## cubic Y2O3 (Ia-3), Al on Y's site next to interstitial O, charge 0, on the Y site with 6 O at 2.25 to 2.33 Å
r2SCAN meta-GGA results
Bader charge of Y (one atom 4.0 Å from the defect's centre): 2.19 e
Bader charge of O (one atom 5.1 Å from the defect's centre): -1.46 e
Bader charge of O (one atom 5.5 Å from the defect's centre): -1.47 e